DFT results

## C5H12Cl2N4OZn (space group P-1, #2)
r2SCAN+rVV10 results
mean Bader charge (Zn): 1.20 e
mean Bader charge (C): 0.75 e
mean Bader charge (O): -0.83 e
mean Bader charge (N): -1.18 e
mean Bader charge (H): 0.16 e
mean Bader charge (Cl): -0.69 e

## CaZrAs (space group P4/nmm)
r2SCAN results
absorption of a small sphere in water (400 to 700 nm): 13 μm²/μm³
absorption of a small sphere in water (700 to 1350 nm): 5.3 μm²/μm³

## In2ZrS3 (space group P21/m)
r2SCAN+rVV10 results
energy of formation: -1.11 eV per atom

## YMg2Zn2 (space group I4/mmm, #139)
r2SCAN results
resistivity times mean free path along worst axis: 12.2 ×10⁻¹⁶ Ω m²

## ZnTi5N6 (space group C2/m, #12)
r2SCAN results
volume: 9.5 Å³ per atom

## Pd5AuP (space group P4/mmm)
r2SCAN results
electrons per atom (filled shells, Pd 4d): 9.3
band centre from the Fermi level (filled shells, Pd 4d): -2.89 eV
electrons per atom (filled shells, Au 5d): 9.7
band centre from the Fermi level (filled shells, Au 5d): -4.20 eV
electrons per atom (filled shells, P 3p): 3.3
band centre from the Fermi level (filled shells, P 3p): -5.76 eV

## Cs2S2 (space group Immm)
HSE06 results
calculated least direct gap: 2.95 eV
calculated band gap with spin-orbit coupling: 2.70 eV

## MgCoPt2 (space group P4/mmm, #123)
r2SCAN results
quadrupole coupling size (Co): 64.4 MHz
highest NQR line (Co): 13.8 MHz

## Mn17Si2C4 (space group P21/m, #11)
r2SCAN results
calculated band gap: 0.00 eV

## Ni2CrSe3 (space group P21/m)
r2SCAN+rVV10 results
energy of formation: -0.43 eV per atom

## La2Cr2C3 (space group C2/m, #12)
r2SCAN results
energy of formation: -0.19 eV per atom

## Mn2Au3 (space group I4/mmm)
r2SCAN results
net moment: 0.00 μB per atom